First-principles data

the gas-phase dissociative electron attachment e⁻ + SnF4(AsH3) → SnF3(AsH3)⁻ (as loosely held pieces) + F by B2GP-PLYP-D3(BJ)//ωB97X-D3(BJ) (remark: not checked against measurements) -> thermodynamic energy threshold E_thr at 0 K 0.59 eV
gas-phase dissociative electron attachment e⁻ + LaHEt2 → LaEt2 + H⁻ by CCSD(T)//ωB97X-D3(BJ) (remark: not checked against measurements) -> thermodynamic energy threshold E_thr at 0 K 2.24 eV
the gas-phase dissociative electron attachment e⁻ + SnMeBr3 → SnMeBr2⁻ + Br by r²SCAN-D4//ωB97X-D3(BJ) (remark: not checked against measurements) -> thermodynamic energy threshold E_thr at 0 K 0.10 eV
the gas-phase dissociative electron attachment e⁻ + GeOBr2 → GeOBr + Br⁻ by r²SCAN-D4//ωB97X-D3(BJ) (remark: not checked against measurements) -> thermodynamic energy threshold E_thr at 0 K -0.61 eV
gas-phase ion-pair formation e⁻ + Te(OH)(OMe) → Te(OMe)⁺ + OH⁻ + e⁻ by PBE0-D3(BJ)//ωB97X-D3(BJ) (remark: not checked against measurements) -> thermodynamic energy threshold E_thr at 0 K 9.48 eV
gas-phase dissociative electron attachment e⁻ + GeEtCl2 → GeEtCl + Cl⁻ by CCSD(T)//ωB97X-D3(BJ) (remark: not checked against measurements) -> thermodynamic energy threshold E_thr at 0 K -0.89 eV
gas-phase dissociative ionization e⁻ + SiBr(OMe)2 → SiBr(OMe) + OCH3⁺ (rearranged) + 2 e⁻ by B2GP-PLYP-D3(BJ)//ωB97X-D3(BJ) (remark: not checked against measurements) -> thermodynamic energy threshold E_thr at 0 K 10.10 eV
the gas-phase dissociative ionization e⁻ + TaOCl3 → TaCl3 + O⁺ + 2 e⁻ by PBE0-D3(BJ)//ωB97X-D3(BJ) (remark: not checked against measurements; a ground state's spin is unsure) -> thermodynamic energy threshold E_thr at 0 K 21.82 eV
the gas-phase dissociative electron attachment e⁻ + AlH(OSiH3) → AlH⁻ + SiH3O by B2GP-PLYP-D3(BJ)//ωB97X-D3(BJ) (remark: not checked against measurements) -> thermodynamic energy threshold E_thr at 0 K 4.31 eV
gas-phase TiCl⁺ production via e⁻ + TiCl(OH) → TiCl⁺ + OH + 2e⁻ by ωB97M-V//ωB97X-D3(BJ) (remark: not checked against measurements) -> thermodynamic energy threshold E_thr at 0 K 12.15 eV
the gas-phase dissociative ionization e⁻ + SiCpCl2 → SiCl2 + Cp⁺ + 2 e⁻ by CCSD(T)//ωB97X-D3(BJ) (remark: not checked against measurements) -> thermodynamic energy threshold E_thr at 0 K 9.69 eV
gas-phase dissociative ionization e⁻ + SnMe3(SiH3) → SnMe3 + SiH3⁺ + 2 e⁻ by PBE0-D3(BJ)//ωB97X-D3(BJ) (remark: not checked against measurements) -> thermodynamic energy threshold E_thr at 0 K 11.04 eV
gas-phase dissociative ionization e⁻ + FeCpH → FeH + Cp⁺ + 2 e⁻ by CCSD(T)//ωB97X-D3(BJ) (remark: not checked against measurements; spin-contaminated) -> thermodynamic energy threshold E_thr at 0 K 12.46 eV
the gas-phase dissociative ionization e⁻ + Ph → C6H4⁺ (SMILES c1ccccc#1) + H + 2 e⁻, parent molecule: phenyl radical by r²SCAN-D4//ωB97X-D3(BJ) (remark: not checked against measurements) -> thermodynamic energy threshold E_thr at 0 K 13.01 eV
the gas-phase ion-pair formation e⁻ + Fe(C2H4)(CO)4 → Fe(C2H4)(CO)3⁻ + CO⁺ + e⁻ by B2GP-PLYP-D3(BJ)//ωB97X-D3(BJ) (remark: not checked against measurements; the double hybrid and the other functionals disagree; spin-contaminated) -> thermodynamic energy threshold E_thr at 0 K 15.40 eV
gas-phase dissociative ionization e⁻ + ZnCl(OiPr) → Zn(OiPr)⁺ + Cl + 2 e⁻ by ωB97M-V//ωB97X-D3(BJ) (remark: not checked against measurements) -> thermodynamic energy threshold E_thr at 0 K 12.57 eV